First-principles data

VGeO4 in I-4 (-2% uniaxial strain along [001]) was studied in HISS (remark: without LO-TO splitting), where its top zone-centre optical mode equals 1024 cm-1.